[r2SCAN+rVV10] PdInBi₃ (C2/m): σ_abs/V for a small spherical nanoparticle in water at λ = 400–700 nm = 11 μm²/μm³, σ_abs/V for a small spherical nanoparticle in water at λ = 700–1350 nm = 3.0 μm²/μm³
[r2SCAN+rVV10] YBi₂ (I4/mcm): σ_abs/V for a small spherical nanoparticle in water at λ = 400–700 nm = 14 μm²/μm³, σ_abs/V for a small spherical nanoparticle in water at λ = 700–1350 nm = 5.3 μm²/μm³
[r²SCAN] MgPd₄Ag₃ (I4/mmm): σ_abs/V for a small spherical nanoparticle in water at λ = 400–700 nm = 21 μm²/μm³, σ_abs/V for a small spherical nanoparticle in water at λ = 700–1350 nm = 6.4 μm²/μm³
[r²SCAN] Y₂Rh₅Ga₄ (Fmmm): σ_abs/V for a small spherical nanoparticle in water at λ = 400–700 nm = 21 μm²/μm³, σ_abs/V for a small spherical nanoparticle in water at λ = 700–1350 nm = 4.3 μm²/μm³
[r²SCAN] VCuSi₂ (P4/nmm): σ_abs/V for a small spherical nanoparticle in water at λ = 400–700 nm = 10 μm²/μm³, σ_abs/V for a small spherical nanoparticle in water at λ = 700–1350 nm = 2.8 μm²/μm³
[r²SCAN] Sc₂NTe (R3̄m): σ_abs/V for a small spherical nanoparticle in water at λ = 400–700 nm = 13 μm²/μm³, σ_abs/V for a small spherical nanoparticle in water at λ = 700–1350 nm = 9.9 μm²/μm³
[r²SCAN] CaRh₂GeSi (P4/nmm): σ_abs/V for a small spherical nanoparticle in water at λ = 400–700 nm = 24 μm²/μm³, σ_abs/V for a small spherical nanoparticle in water at λ = 700–1350 nm = 5.0 μm²/μm³
[r²SCAN] Sr₂Pd₆Ge (C2/m): σ_abs/V for a small spherical nanoparticle in water at λ = 400–700 nm = 21 μm²/μm³, σ_abs/V for a small spherical nanoparticle in water at λ = 700–1350 nm = 5.7 μm²/μm³
[r²SCAN] La₂C₂Se (C2/c): σ_abs/V for a small spherical nanoparticle in water at λ = 400–700 nm = 27 μm²/μm³, σ_abs/V for a small spherical nanoparticle in water at λ = 700–1350 nm = 7.5 μm²/μm³
[r²SCAN] SrPt2GaGe (P4/nmm): σ_abs/V for a small spherical nanoparticle in water at λ = 400–700 nm = 28 μm²/μm³, σ_abs/V for a small spherical nanoparticle in water at λ = 700–1350 nm = 4.0 μm²/μm³
[r²SCAN] Sc₃Ag₄Ge₄ (Immm): σ_abs/V for a small spherical nanoparticle in water at λ = 400–700 nm = 12 μm²/μm³, σ_abs/V for a small spherical nanoparticle in water at λ = 700–1350 nm = 4.8 μm²/μm³
[r²SCAN] Ni₂AgGa₂ (P4/mbm): σ_abs/V for a small spherical nanoparticle in water at λ = 400–700 nm = 15 μm²/μm³, σ_abs/V for a small spherical nanoparticle in water at λ = 700–1350 nm = 7.7 μm²/μm³
[r²SCAN] Th2CH2 (P-3m1): σ_abs/V for a small spherical nanoparticle in water at λ = 400–700 nm = 22 μm²/μm³, σ_abs/V for a small spherical nanoparticle in water at λ = 700–1350 nm = 8.5 μm²/μm³
[r²SCAN] Ti₃RhPdIn₃ (P6̄): σ_abs/V for a small spherical nanoparticle in water at λ = 400–700 nm = 14 μm²/μm³, σ_abs/V for a small spherical nanoparticle in water at λ = 700–1350 nm = 4.3 μm²/μm³
[r2SCAN+rVV10] Sr₉Sb₃N₂ (P3̄m1): σ_abs/V for a small spherical nanoparticle in water at λ = 400–700 nm = 6.0 μm²/μm³, σ_abs/V for a small spherical nanoparticle in water at λ = 700–1350 nm = 10 μm²/μm³
[r²SCAN] Ca2Os2Ge2C (C2/m): σ_abs/V for a small spherical nanoparticle in water at λ = 400–700 nm = 13 μm²/μm³, σ_abs/V for a small spherical nanoparticle in water at λ = 700–1350 nm = 7.3 μm²/μm³
[r²SCAN] BaMg₄Pd (Pmma): σ_abs/V for a small spherical nanoparticle in water at λ = 400–700 nm = 27 μm²/μm³, σ_abs/V for a small spherical nanoparticle in water at λ = 700–1350 nm = 5.1 μm²/μm³
[r²SCAN] MgNi (Pm3̄m): σ_abs/V for a small spherical nanoparticle in water at λ = 400–700 nm = 24 μm²/μm³, σ_abs/V for a small spherical nanoparticle in water at λ = 700–1350 nm = 5.1 μm²/μm³
[r2SCAN+rVV10] FrKSb₃ (Fmmm): σ_abs/V for a small spherical nanoparticle in water at λ = 400–700 nm = 8.0 μm²/μm³, σ_abs/V for a small spherical nanoparticle in water at λ = 700–1350 nm = 5.5 μm²/μm³
[r²SCAN] CaZrP (P4/nmm): σ_abs/V for a small spherical nanoparticle in water at λ = 400–700 nm = 13 μm²/μm³, σ_abs/V for a small spherical nanoparticle in water at λ = 700–1350 nm = 6.2 μm²/μm³
[r²SCAN] YAgGa₆ (P4/mmm): σ_abs/V for a small spherical nanoparticle in water at λ = 400–700 nm = 9.6 μm²/μm³, σ_abs/V for a small spherical nanoparticle in water at λ = 700–1350 nm = 3.4 μm²/μm³
[r²SCAN] Pt₃Cu₄ (R3̄): σ_abs/V for a small spherical nanoparticle in water at λ = 400–700 nm = 18 μm²/μm³, σ_abs/V for a small spherical nanoparticle in water at λ = 700–1350 nm = 4.2 μm²/μm³
[r²SCAN] AlGe (Imm2): σ_abs/V for a small spherical nanoparticle in water at λ = 400–700 nm = 9.4 μm²/μm³, σ_abs/V for a small spherical nanoparticle in water at λ = 700–1350 nm = 1.5 μm²/μm³
[r²SCAN] Pd₂Pt₇CuSb₂ (Cmmm): σ_abs/V for a small spherical nanoparticle in water at λ = 400–700 nm = 13 μm²/μm³, σ_abs/V for a small spherical nanoparticle in water at λ = 700–1350 nm = 3.4 μm²/μm³